compound  space group  case  theory  remark  result
otherwise H-covered Ge(110)  -  reaction GeH3Cl(g) → GeH3* + Cl* (dissociative adsorption) at two bonded surface atoms (bare Ge and bare Ge), 1.36 nm² cell  transition-state theory on HSE06-D3(BJ)//r2SCAN+rVV10  r2SCAN+rVV10 missed its lab check on barriers  log rate (base 10, s⁻¹ per free site) with the gas at 1 Torr as the initial state, at 300 °C 2.5; log rate (base 10, s⁻¹ per free site) with the gas at 1 Torr as the initial state, at 400 °C 2.4; log rate (base 10, s⁻¹ per free site) with the gas at 1 Torr as the initial state, at 500 °C 2.3; lg(k/s⁻¹), adsorbed state → TS, at 300 °C 8.7; lg(k/s⁻¹), adsorbed state → TS, at 400 °C 9.2; lg(k/s⁻¹), adsorbed state → TS, at 500 °C 9.5
amorphous InGaZnO4 of low density (4.75 g/cm³)  -  hydroxyl's O at interstitial H (charge -1; with two electrons trapped on metals)  r2SCAN ΔSCF  a learned potential made the glass; some sites may ionize in a larger cell; some sites aren't minima in HSE06; some sites include a lasting rearrangement of the glass; most sites are probably less stable than at charge +1  1σ scatter in ΔEB(O 1s) over 34 sites 0.50 eV
β-gallium oxide  -  zinc replacing gallium paired with iron replacing gallium, charge +2, spin 3, on the Ga site with 4 O at a mean 1.84 Å and the Ga site with 6 O at a mean 2.00 Å, about C1 symmetry, nucleus: O with 3 Ga at 1.86 to 2.02 Å, 6.53 Å from the atom with the most spin  HSE  the ground state is unsure  smallest-magnitude principal value of the ¹⁷O hyperfine tensor -2.15 MHz; ¹⁷O A-tensor eigenvalue of intermediate magnitude -2.21 MHz; largest-magnitude principal value of the ¹⁷O hyperfine tensor -21.1 MHz; A_iso^core(¹⁷O) 5.36 MHz
clean β-Si3N4(0001) surface  -  N atom (bonded to 2 C and Zr, and to Si of the surface; one of 3 alike) of intact adsorbed Zr(NEtMe)4, coverage 0.67 per nm²  HSE06 ΔSCF on r2SCAN+rVV10 geometries  not checked against measurements; the surface is metastable, as it has a lower form; partly dissociated, with a bond stretched by over 18%  N 1s CLS vs. N bonded to 2 C and Zr in gaseous tetrakis(ethylmethylamido)zirconium(IV) 1.90 eV
monoclinic zirconia  P21/c  niobium replacing zirconium paired with chlorine replacing oxygen, charge -1, spin 1/2, on the O site with 3 Zr at a mean 2.09 Å, about C1 symmetry, nucleus: Zr with 7 O at 2.06 to 2.30 Å, 3.4 Å from the atom with the most spin  HSE  hardly checked against measurements for such a metal; the isotropic part is numerically unsure by about 3 MHz; the isotropic part lacks core polarization  a_iso(⁹¹Zr) -5.65 MHz
monoclinic HfO2(001) after amination, with bridge-bonded NH2 at 3.8 nm⁻² and bridge-bonded OH at 3.8 nm⁻²  -  O atom (in ClMoO2; bonded to Mo, and to Hf of the surface) of the adsorbed product of the step N-H* + MoO2Cl2 → N-MoO2Cl* + HCl, coverage 0.95 per nm²  r2SCAN ΔSCF on r2SCAN+rVV10 geometries  its lab check passed, but had no case like this; the surface is metastable, as it has a lower form; the product may have lower forms  ΔEB(O 1s) relative to the substrate line 0.13 eV; O 1s core-level shift from the substrate line (final-state part only) -0.29 eV
F at the Σ5 (001) twist boundary in face-centred cubic Cu  -  one solute atom per 0.64 nm²  r²SCAN  not checked against measurements  free-surface segregation energy, ΔE_seg^FS, relative to substitutional solute in bulk Cu, for the lowest-energy site on either fracture surface (negative = segregation favored) -2.54 eV
aluminum nitride (AlN)  -  germanium replacing aluminum paired with calcium replacing aluminum, charge -1, spin 1/2, about C1 symmetry, nucleus: Ca with 5 N at 2.19 to 2.96 Å, part of the defect, 3.28 Å from the atom with the most spin  HSE  this charge is never the stable one  ⁴³Ca quadrupolar coupling constant CQ -1.22 MHz; electric field gradient asymmetry parameter 0.64; N↑ − N↓ in the atom's Voronoi cell 0.001 electrons